First-principles data

Tl3AgAl2F10 in Pmm2 | vdW-DF3-opt1 | cell volume per atom: 18.0 A^3/atom
Zr2Ta3C5 in I4/mmm, neutral carbon vacancy (V_C) (next to 6 Ta), vs. pure elements, 50 atoms/cell | PBEsol | formation enthalpy: 0.47 eV
Mg3RuZn8 in P3m1, Cu substituting for Mg (next to 1 Mg, 3 Ru and 12 Zn), 1 in 9 | r²SCAN | N(E) within ~0.4 eV of EF: 0.224 states/eV per atom
layered antiperovskite Na4OI2 | HSE06 | calculated minimum direct band gap: 3.639 eV
CuHg2GaTe4 in I-4, neutral Te vacancy, 32-atom cell, from the pure elements | PBEsol (remark: doubtful) | formation enthalpy: 1.80 eV
Heusler FeCo2Ga, iridium-on-cobalt substitution (Ir_Co), 1 of 16 replaced | r²SCAN | N(E) within ~0.4 eV of EF: 0.439 states/eV per atom | spin polarization near the Fermi level: -15.16 % | cell spin magnetic moment: 41.21 μB | largest local magnetic moment (spin contribution): 2.993 μB
Sc2AlSi2 (1 0 0) surface in P4/mbm, 9.8 Å thin film | r²SCAN | surface energy: 1.55 J/m2
Y6GaBi2 in P31m, Lu substituting for Y (11-fold site), 1 in 18 | HSEsol | N(E) within ~0.4 eV of EF: 1.008 states/eV per atom